Calculated properties

We ran DFT-HSE06 on In3PAsSb in Pm (-1.2% uniaxial strain along [100]) and found that its calculated band gap is 0.2 eV.
We ran optPBE-vdW on C4N5Te3 in P-1 and found that its calculated band gap is 0.0 eV.